{"formula": "Ba3Pb2S7", "sg": "P21/c", "xc": "r²SCAN+rVV10", "volume [Å³ per atom]": 29.4}
{"formula": "Pb2HgO2(SO4)", "sg": "P-1", "case": "(010) surface plane", "xc": "r²SCAN", "surface energy [J/m²]": 0.22}
{"formula": "Hf3Mo2Ge3", "sg": "P63/mcm", "xc": "r²SCAN", "bulk modulus [GPa]": 172}
{"formula": "GeMoO4(31-1) surface", "sg": "C2/m", "xc": "r²SCAN", "surface energy [J/m²]": 1.10}
{"formula": "Sr6N3Cl2F", "sg": "P-3m1", "xc": "HSE", "net moment [μB per atom]": 0.00}
{"formula": "L12 Pt3In(221) surface", "sg": "Pm-3m", "xc": "r²SCAN", "work function [eV]": 4.78}
{"formula": "PtIn", "sg": "C2/m", "xc": "RPBE", "adsorption energy of H by RPBE [eV]": -0.25, "adsorption energy of CH3 by RPBE [eV]": 0.82}
{"formula": "Cu2ZnGeTe2S2", "sg": "C2", "xc": "HSE06+D3", "net moment [μB per atom]": 0.00}
{"formula": "ScPdZn", "sg": "Cmcm", "xc": "r²SCAN", "volume [Å³ per atom]": 17.1}
{"formula": "Ta3MnPt12", "sg": "Im-3m", "xc": "r²SCAN", "remark": "the magnetic order is undecided", "net moment [μB per atom]": 0.32}
{"formula": "layered hexagonal MgMoN2", "xc": "r²SCAN+rVV10", "density [g/cm³]": 6.42, "energy above competing phases [meV/atom]": -239, "cohesive energy [eV/atom]": 5.48}
{"formula": "GdRu2Si", "sg": "Cmcm", "xc": "r²SCAN", "shear modulus [GPa]": 52, "Young's modulus [GPa]": 141}
{"formula": "La16C", "sg": "P3m1", "xc": "r²SCAN+rVV10", "net moment [μB per atom]": 0.00}
{"formula": "Ti4MnRu3", "sg": "P4/mmm", "case": "(103) surface", "xc": "r²SCAN", "surface energy [J/m²]": 2.69}
{"formula": "NaTbP2S6", "sg": "P-1", "xc": "an optimally tuned hybrid", "remark": "4f levels left out", "calculated band gap [eV]": 4.18}
{"formula": "MnCo2Ga3(103) surface", "sg": "P4/mmm", "xc": "r²SCAN", "adsorption energy of H2O by r2SCAN [eV]": -0.40, "adsorption energy of NH3 by r2SCAN [eV]": -0.72, "adsorption energy of H2O less that of NH3 by r2SCAN [eV]": 0.322}